Task: estimate the DD-r2SCANH result for a neutral Se vacancy (next to 2 Al and 1 P) in AlPSe3 (C2/m) (30-atom cell) (remark: doubtful: a hybrid seldom loses a moment, so this one has probably kept a false state from its start).
Answer: calculated largest energy gap near the Fermi level 0.800 eV, total spin moment per cell 0.000 μ_B and maximum local spin moment 0.340 μ_B

Task: estimate the PBEsol result for the (0001) facet of indium (In) (P6$_{3}$/m) (9.8 Å slab).
Answer: density of electronic states g(E) within roughly 0.2 eV on either side of the Fermi level 0.593 states/eV per atom

Task: estimate the r2SCAN+D3(BJ)+SOC result for the point defect Pt$_{\mathrm{Pd}}$ in pyrite-type palladium pernitride (1 in every 16 substituted) (remark: doubtful).
Answer: energy of substitution 0.48 eV

Task: estimate the r²SCAN result for the point defect Ge$_{\mathrm{Sn}}$ in SnPd$_{5}$P (P4/mmm) (1 in every 4 substituted).
Answer: a 3.940 angstrom, unit-cell parameter c 6.963 angstrom, mean distance between the dopant and its 12 nearest neighbours 2.804 angstrom and per-atom volume change ΔV/V$_{0}$ -1.018 %

Task: estimate the TM result for a (100) thin film of Mg$_{3}$Si$_{2}$ (approximately 8 Å thick).
Answer: work function 3.82 eV

Task: estimate the r²SCAN result for YSrSb (I4/mmm).
Answer: density of electronic states g(E) within roughly 0.2 eV on either side of the Fermi level 0.997 states/eV per atom

Task: estimate the HSE06 result for the point defect Y$_{\mathrm{Au}}$ in Au$_{2}$Nb$_{3}$ (I4/mmm) (1 in every 10 substituted).
Answer: density of electronic states g(E) within roughly 0.4 eV on either side of the Fermi level 0.513 states/eV per atom

Task: estimate the PBEsol result for a neutral Ti vacancy (next to 6 Al and 6 Ti) in Ti2CuAl3 (P3m1) (24-atom cell).
Answer: density of electronic states g(E) within roughly 0.4 eV on either side of the Fermi level 0.730 states/eV per atom